{"formula": "SrGa2Si2", "sg": "I4/mmm", "xc": "r²SCAN", "mean Bader basin volume (Sr) [Å³]": 18.7, "mean Bader basin volume (Ga) [Å³]": 19.6, "mean Bader basin volume (Si) [Å³]": 22.0}
{"formula": "C16H12F16I2N2", "sg": "P-1", "xc": "r²SCAN+rVV10", "mean Bader basin volume (C) [Å³]": 6.5, "mean Bader basin volume (H) [Å³]": 6.6, "mean Bader basin volume (N) [Å³]": 22.5, "mean Bader basin volume (I) [Å³]": 45.8, "mean Bader basin volume (F) [Å³]": 14.3}
{"formula": "Tb11In6Ge4", "sg": "I4/mmm", "xc": "r²SCAN", "mean Bader basin volume (Tb) [Å³]": 19.7, "mean Bader basin volume (In) [Å³]": 32.3, "mean Bader basin volume (Ge) [Å³]": 32.7}
{"formula": "Ba2Au4GeSb3", "sg": "P-4m2", "xc": "r²SCAN+rVV10", "mean Bader basin volume (Ba) [Å³]": 26.4, "mean Bader basin volume (Au) [Å³]": 25.7, "mean Bader basin volume (Ge) [Å³]": 21.2, "mean Bader basin volume (Sb) [Å³]": 25.6}
{"formula": "MoO2(OH)2·H2O", "sg": "Pc", "xc": "r²SCAN+rVV10", "mean Bader basin volume (Mo) [Å³]": 9.1, "mean Bader basin volume (O) [Å³]": 16.0, "mean Bader basin volume (H) [Å³]": 1.8}
{"formula": "MgCo4P12O36", "sg": "P1", "xc": "r²SCAN+U", "mean Bader basin volume (Mg) [Å³]": 4.9, "mean Bader basin volume (Co) [Å³]": 8.7, "mean Bader basin volume (P) [Å³]": 2.9, "mean Bader basin volume (O) [Å³]": 15.5}
{"formula": "Cu2CdSiSeS3", "sg": "Cm", "xc": "r²SCAN", "mean Bader basin volume (Cu) [Å³]": 14.2, "mean Bader basin volume (Cd) [Å³]": 19.6, "mean Bader basin volume (Si) [Å³]": 6.8, "mean Bader basin volume (Se) [Å³]": 28.6, "mean Bader basin volume (S) [Å³]": 25.1}
{"formula": "calcium ferrite-type NaRh2O4", "xc": "r²SCAN", "mean Bader basin volume (Na) [Å³]": 7.3, "mean Bader basin volume (Rh) [Å³]": 11.4, "mean Bader basin volume (O) [Å³]": 10.8}
{"formula": "Y2Al3", "sg": "Cmce", "xc": "r²SCAN", "mean Bader basin volume (Y) [Å³]": 18.2, "mean Bader basin volume (Al) [Å³]": 25.8}
{"formula": "Sr2Ir3AgGe4", "sg": "P-4m2", "xc": "r²SCAN", "mean Bader basin volume (Sr) [Å³]": 17.4, "mean Bader basin volume (Ir) [Å³]": 24.4, "mean Bader basin volume (Ag) [Å³]": 19.1, "mean Bader basin volume (Ge) [Å³]": 16.8}
{"formula": "Fr2CdH4", "sg": "Pnma", "xc": "r²SCAN", "mean Bader basin volume (Fr) [Å³]": 44.9, "mean Bader basin volume (Cd) [Å³]": 24.6, "mean Bader basin volume (H) [Å³]": 14.9}
{"formula": "C15H14BrN", "sg": "Cc", "xc": "r²SCAN+rVV10", "mean Bader basin volume (C) [Å³]": 10.3, "mean Bader basin volume (H) [Å³]": 6.6, "mean Bader basin volume (N) [Å³]": 16.8, "mean Bader basin volume (Br) [Å³]": 37.1}
{"formula": "Ta6Zn7", "sg": "R-3m", "xc": "r²SCAN", "mean Bader basin volume (Ta) [Å³]": 17.1, "mean Bader basin volume (Zn) [Å³]": 13.7}
{"formula": "Ba2CaGaTe5", "sg": "Cmc2_1", "xc": "r²SCAN+rVV10", "mean Bader basin volume (Ba) [Å³]": 28.1, "mean Bader basin volume (Ca) [Å³]": 14.8, "mean Bader basin volume (Ga) [Å³]": 18.3, "mean Bader basin volume (Te) [Å³]": 45.9}
{"formula": "FePdO4", "sg": "I4_1md", "xc": "r²SCAN+U", "mean Bader basin volume (Fe) [Å³]": 6.9, "mean Bader basin volume (Pd) [Å³]": 10.8, "mean Bader basin volume (O) [Å³]": 11.0}
{"formula": "V3O7(OH)", "sg": "P2_1/m", "xc": "r²SCAN+rVV10", "mean Bader basin volume (V) [Å³]": 6.6, "mean Bader basin volume (O) [Å³]": 13.6, "mean Bader basin volume (H) [Å³]": 2.5}